Calculated properties

Task: estimate the HSE result for the P_N–Mn_Ga pair in wurtzite GaN (charge +2, spin 1, about C3v symmetry, nucleus: Ga with 4 N at 1.92 to 2.04 Å, 3.25 Å from the atom with the most spin, mean of 6 alike) (remark: the isotropic part lacks core polarization).
Answer: ⁶⁹Ga principal hyperfine coupling constant (smallest in magnitude) 26.3 MHz, ⁶⁹Ga principal hyperfine coupling constant (second largest in magnitude) 26.4 MHz and largest-magnitude principal value of the ⁶⁹Ga hyperfine tensor 29.6 MHz

Task: estimate the HSE result for the Zn_Ga–Si_Ga pair in monoclinic Ga2O3 (charge +1, spin 1/2, on the Ga site with 4 O at a mean 1.84 Å and the Ga site with 4 O at a mean 1.84 Å, about C1 symmetry, nucleus: Ga with 6 O at 1.93 to 2.07 Å, 2.03 Å from the atom with the most spin) (remark: the isotropic part lacks core polarization).
Answer: ⁶⁹Ga principal hyperfine coupling constant (smallest in magnitude) -48.6 MHz, ⁶⁹Ga principal hyperfine coupling constant (second largest in magnitude) -48.9 MHz and largest-magnitude principal value of the ⁶⁹Ga hyperfine tensor -49.3 MHz

Q: What does HSE give for Ga on As's site next to Ga on As's site in zinc-blende GaAs (F-43m) (charge +1, spin 1/2, about Cs symmetry, nucleus: Ga with 3 As at 2.44 to 2.46 Å and 1 Ga at 2.56 Å, 2.56 Å from the atom with the most spin, mean of 2 alike) (remark: the ground state is unsure; the isotropic part lacks core polarization)?
A: The ⁶⁹Ga principal hyperfine coupling constant (smallest in magnitude) is 121 MHz, the ⁶⁹Ga principal hyperfine coupling constant (second largest in magnitude) is 124 MHz and the largest-magnitude principal value of the ⁶⁹Ga hyperfine tensor is 256 MHz.

Task: estimate the HSE result for Li on Zn's site next to Mg on Zn's site in InGaZnO4 (P2/m) (Ga and Zn ordered in rows, charge 0, spin 1/2, about C1 symmetry, nucleus: Ga with 4 O at 1.84 to 1.88 Å, 2.65 Å from the atom with the most spin) (remark: the isotropic part lacks core polarization).
Answer: ⁶⁹Ga principal hyperfine coupling constant (smallest in magnitude) -31.8 MHz, ⁶⁹Ga principal hyperfine coupling constant (second largest in magnitude) -32.2 MHz and largest-magnitude principal value of the ⁶⁹Ga hyperfine tensor -33.0 MHz

Q: What does HSE give for the Nb_Sn–Ga_Sn pair in cassiterite (SnO2) (charge +1, spin 1/2, about Cs symmetry, nucleus: Ga with 5 O at 1.91 to 2.17 Å, part of the defect, 2.17 Å from the atom with the most spin) (remark: the isotropic part lacks core polarization)?
A: The ⁶⁹Ga principal hyperfine coupling constant (smallest in magnitude) is -32.3 MHz, the ⁶⁹Ga principal hyperfine coupling constant (second largest in magnitude) is -34.0 MHz and the largest-magnitude principal value of the ⁶⁹Ga hyperfine tensor is -35.7 MHz.

Q: What does HSE give for Ga on Mg's site next to Sc on Mg's site in MgO (Fm-3m) (charge -1, spin 1/2, about C2v symmetry, nucleus: Ga with 6 O at 2.19 to 2.44 Å, part of the defect, 2.71 Å from the atom with the most spin) (remark: the isotropic part lacks core polarization)?
A: The ⁶⁹Ga principal hyperfine coupling constant (smallest in magnitude) is -560 MHz, the ⁶⁹Ga principal hyperfine coupling constant (second largest in magnitude) is -578 MHz and the largest-magnitude principal value of the ⁶⁹Ga hyperfine tensor is -597 MHz.